Simulation summary

ordered CaSe₀.₈Te₀.₂ (No. 87), neutral H in an interstitial position, 30-atom cell, from the pure elements / r²SCAN+rVV10 / defect formation enthalpy ΔH_f 1.9 eV
Ta2NbC3 (Cmcm), (001) surface, 8.9 Å film / LDA / WF 4.0 eV